| Crystal | Space group | System | Theory | Remark | Result | experiment |
|---|---|---|---|---|---|---|
| tetragonal TiV5Sn2 | P-4m2 | Al substitutional on Sn, 1 in every 8 substituted | optB88-vdW | - | DOS near EF (about ±0.4 eV) 1.425 states/eV per atom | - |
| Y2NiF8 | C2/m | - | PET-OMat-S (machine-learned potential) | - | bulk elastic modulus 81 GPa | - |
| monoclinic Tl3AsSeS2 | Cm | - | r2SCAN | - | formation energy -0.4 eV/atom | - |
| monoclinic ScBiGa4Al2N8 | Pm | - | WC | doubtful: it includes the strain energy of another functional's geometry | mixing enthalpy with respect to Ama2 BiGa2AlN4 and Ama2 ScGa2AlN4 10.85 meV atom⁻¹ | - |
| (10-10) hexagonal MgZrAl surface | P-62m | 20.4-Å-thick slab | LDA | - | work function φ 4.0 eV | - |
| monoclinic MgHgSe2 | P2_1/m | neutral H interstitial defect, calculated in a cell of 32 atoms | r2SCAN | - | largest atomic shift in the host crystal 0.433 angstrom | - |
| Ti6ZnBi | P-6m2 | Pb substituting for Bi, 1 in 6 | N12 | doubtful: the average over energy may be far from the value at the Fermi level itself, and can even change the other way | DOS near EF (about ±0.4 eV) 1.305 states/eV per atom | - |
| tetradymite-type Bi2Te2Se | R-3m | - | HSE06+D3(BJ) | - | calculated largest Eg near the Fermi energy 0.781 eV; calculated energy separation between the highest filled and lowest empty states 0.781 eV | band gap 0.3 eV (n-type) |
| orthorhombic Cu4ZnCdGe2Se8 | Amm2 | - | r2SCAN | - | V/N 22 Å³/atom | - |
| Ta2WTiC4 | I-4m2 | - | rMS-RPBEl | doubtful: it includes the strain energy of another functional's geometry | formation energy -0.5 eV/atom | - |
| (100) tetragonal SrCaAg surface | I4mm | 9.5-Å-thick slab | r2SCAN | - | calculated Eg 0.0 eV | - |
| monoclinic RbAgAu2Se2 | C2/m | - | SG4 | - | hole conductivity effective mass (directional harmonic mean) 0.413 m_e; G_VRH 7.46 GPa; Young's modulus (Voigt–Reuss–Hill average) 18.62 GPa; ω_max(Γ) of the simulation cell 254.7 cm-1; mixing enthalpy with respect to P-3m1 RbAg3Se2 and P-3m1 RbAu3Se2 -13.77 meV atom⁻¹; Poisson's ratio from the Hill-averaged bulk and shear moduli 0.247 | - |
| Ca2Pt4ZnSn3 | P-4m2 | - | r2SCAN | - | unit cell dimension a 4.419 angstrom; unit-cell parameter c 10.96 angstrom | - |
| trigonal Au2Cu3InSn6 | P-3m1 | neutral vacant Sn site (site 2 of 3), 36-atom cell, chemical potentials of the pure elements | HSE06 | doubtful: it includes the strain energy of another functional's geometry | formation energy E_f 1.0 eV | - |
| cubic CaPt4Ag | F-43m | neutral Ag on the Pt site, 24-atom cell, chemical potentials of the pure elements | PBEsol | - | formation energy E_f 0.7 eV | - |
| hexagonal YPd3AuB | P6/mmm | - | r2SCAN | - | unit cell dimension a 5.456 angstrom; unit-cell parameter c 7.592 angstrom | - |